Calculated properties

Ba3PdP in P21/c / r²SCAN+rVV10 / EFG Vzz (P) 1.12 ×10²¹ V/m² / EFG asymmetry parameter η at the P site 0.90
CdZnTeSe in R3m / r²SCAN+rVV10 / EFG Vzz (Cd) 0.154 ×10²¹ V/m² / EFG asymmetry parameter η at the Cd site 0.00 / EFG Vzz (Zn) -0.74 ×10²¹ V/m² / EFG asymmetry parameter η at the Zn site 0.00 / magnitude of e²qQ/h at the Zn site 2.17 MHz / highest-frequency Zn NQR line 0.652 MHz
BaNiRh2 in R3m / r2SCAN / EFG Vzz (Ba) -15.9 ×10²¹ V/m² / EFG asymmetry parameter η at the Ba site 0.00 / magnitude of e²qQ/h at the Ba site 90.5 MHz / highest-frequency Ba NQR line 45.2 MHz / EFG Vzz (Ni) 2.47 ×10²¹ V/m² / EFG asymmetry parameter η at the Ni site 0.00
La2Pt4ZnAl3 in P-4m2 / r2SCAN / EFG Vzz (La) -5.18 ×10²¹ V/m² / EFG asymmetry parameter η at the La site 0.55 / magnitude of e²qQ/h at the La site 25.8 MHz / highest-frequency La NQR line 5.36 MHz / EFG Vzz (Zn) 3.10 ×10²¹ V/m² / EFG asymmetry parameter η at the Zn site 0.00
BaTlBi in P3m1 / r²SCAN+rVV10 / EFG Vzz (Ba) 2.65 ×10²¹ V/m² / EFG asymmetry parameter η at the Ba site 0.00 / magnitude of e²qQ/h at the Ba site 15.1 MHz / highest-frequency Ba NQR line 7.56 MHz / EFG Vzz (Tl) -2.99 ×10²¹ V/m² / EFG asymmetry parameter η at the Tl site 0.00
Ca6Sn2NCl in Fm-3m / r²SCAN+rVV10 / EFG Vzz (Ca) -3.81 ×10²¹ V/m² / EFG asymmetry parameter η at the Ca site 0.00 / magnitude of e²qQ/h at the Ca site 3.75 MHz / highest-frequency Ca NQR line 0.805 MHz / EFG Vzz (Sn) 0.00 ×10²¹ V/m² / EFG Vzz (N) 0.00 ×10²¹ V/m²
YNi4Sn2 in I4/mcm / r2SCAN / EFG Vzz (Y) 12.1 ×10²¹ V/m² / EFG asymmetry parameter η at the Y site 0.00 / EFG Vzz (Ni) -1.92 ×10²¹ V/m² / EFG asymmetry parameter η at the Ni site 0.10 / magnitude of e²qQ/h at the Ni site 7.51 MHz / highest-frequency Ni NQR line 3.76 MHz
MnRhPtGa in Pmmm / r2SCAN / EFG Vzz (Ga) -2.06 ×10²¹ V/m² / EFG asymmetry parameter η at the Ga site 0.15 / magnitude of e²qQ/h at the Ga site 8.52 MHz / highest-frequency Ga NQR line 4.27 MHz
MnPd7P2 in I4/mmm / r2SCAN / EFG Vzz (Mn) -0.09 ×10²¹ V/m² / EFG asymmetry parameter η at the Mn site 0.00 / magnitude of e²qQ/h at the Mn site 0.734 MHz / highest-frequency Mn NQR line 0.220 MHz / EFG Vzz (P) 0.08 ×10²¹ V/m² / EFG asymmetry parameter η at the P site 0.00
BaCrSe2 in P4/nmm / r²SCAN+rVV10 / EFG Vzz (Ba) 1.89 ×10²¹ V/m² / EFG asymmetry parameter η at the Ba site 0.00 / magnitude of e²qQ/h at the Ba site 10.8 MHz / highest-frequency Ba NQR line 5.39 MHz / EFG Vzz (Cr) -3.21 ×10²¹ V/m² / EFG asymmetry parameter η at the Cr site 0.00
Ca3AgAu6Ge4 in Imm2 / r2SCAN / EFG Vzz (Ag) 7.69 ×10²¹ V/m² / EFG asymmetry parameter η at the Ag site 0.81
Ba8MgAu4 in C2/m / r2SCAN / EFG Vzz (Mg) -0.25 ×10²¹ V/m² / EFG asymmetry parameter η at the Mg site 0.78 / magnitude of e²qQ/h at the Mg site 1.22 MHz / highest-frequency Mg NQR line 0.334 MHz
Ni2GaSi3 in C222_1 / r2SCAN / EFG Vzz (Ga) -1.72 ×10²¹ V/m² / EFG asymmetry parameter η at the Ga site 0.02 / magnitude of e²qQ/h at the Ga site 7.10 MHz / highest-frequency Ga NQR line 3.55 MHz
Tl2MnCr2Te6 in C2/m / r²SCAN+rVV10 / EFG Vzz (Tl) -10.3 ×10²¹ V/m² / EFG asymmetry parameter η at the Tl site 0.27 / EFG Vzz (Mn) -0.83 ×10²¹ V/m² / EFG asymmetry parameter η at the Mn site 0.57 / magnitude of e²qQ/h at the Mn site 6.63 MHz / highest-frequency Mn NQR line 1.88 MHz
Nb2Ru5Ge in Pbam / r2SCAN / EFG Vzz (Nb) -2.18 ×10²¹ V/m² / EFG asymmetry parameter η at the Nb site 0.77 / magnitude of e²qQ/h at the Nb site 16.9 MHz / highest-frequency Nb NQR line 2.67 MHz / EFG Vzz (Ge) 5.81 ×10²¹ V/m² / EFG asymmetry parameter η at the Ge site 0.89
YNiCu in Pmma / r2SCAN / EFG Vzz (Y) -3.91 ×10²¹ V/m² / EFG asymmetry parameter η at the Y site 0.23 / EFG Vzz (Ni) 1.77 ×10²¹ V/m² / EFG asymmetry parameter η at the Ni site 0.81 / magnitude of e²qQ/h at the Ni site 6.92 MHz / highest-frequency Ni NQR line 3.82 MHz